Calculated properties

When a Ta_{Zr} center in Ga₉YZr₂ [P4/mmm, #123] (site fraction 1/4) is calculated with r2SCAN, the a-axis lattice constant is 4.134 angstrom, the cell length c is 12.30 angstrom, the ⟨d⟩ from the doped site to its 12 NNs is 2.866 angstrom and the ΔV/V (per-atom volumes) is -1.157 %.
When Mg₃S₂Se [Cc, #9] is calculated with HSE06, the a-axis lattice constant is 7.051 angstrom, the lattice parameter b is 12.22 angstrom, the cell length c is 7.046 angstrom, the volumetric mass density is 2.506 g/cm³, the average nearest-neighbor distance is 2.471 angstrom and the β (conventional cell) is 109.4 °.
We ran PBEsol on AgCuSnTe₃ [P2₁/m, #11] and found that its a-axis lattice constant is 8.234 angstrom, its lattice parameter b is 4.292 angstrom, its cell length c is 8.610 angstrom, its volumetric mass density is 7.348 g/cm³, its average nearest-neighbor distance is 2.747 angstrom and its β (conventional cell) is 91.64 °.
We ran r2SCAN on an Ir_{Rh} center in CdO₄Rh₂ [I4₁/amd, #141] (site fraction 1/8) and found that its a-axis lattice constant is 6.244 angstrom, its cell length c is 8.830 angstrom, its ⟨d⟩ from the doped site to its 6 NNs is 2.074 angstrom and its ΔV/V (per-atom volumes) is 0.515 %.
When a C_{B} center in AuBNi₃Y [P3̄1m, #162] (site fraction 1/6) is calculated with r2SCAN, the a-axis lattice constant is 5.124 angstrom, the cell length c is 7.095 angstrom, the ⟨d⟩ from the doped site to its 6 NNs is 1.955 angstrom and the ΔV/V (per-atom volumes) is -0.218 %.
When a Si_{Ge} center (site 3 of 3) in AlGe₄Pt₃Y₂ [P4̄m2, #115] (site fraction 1/16) is calculated with r2SCAN, the a-axis lattice constant is 4.050 angstrom, the cell length c is 11.12 angstrom, the ⟨d⟩ from the doped site to its 5 NNs is 2.473 angstrom and the ΔV/V (per-atom volumes) is -0.323 %.
We ran r2SCAN on a Fe_{Zn} center in hexagonal zinc telluride [P6₃mc, #186] (12.5% Fe doping) and found that its a-axis lattice constant is 4.312 angstrom, its cell length c is 7.105 angstrom, its ⟨d⟩ from the doped site to its 4 NNs is 2.648 angstrom and its ΔV/V (per-atom volumes) is 0.155 %.
We ran r2SCAN on Mn substituting for Si in hexagonal WSi2 [P6222] (1 in 18) and found that its a-axis lattice constant is 4.617 angstrom, its cell length c is 6.555 angstrom, its ⟨d⟩ from the doped site to its 10 NNs is 2.625 angstrom and its ΔV/V (per-atom volumes) is 0.809 %.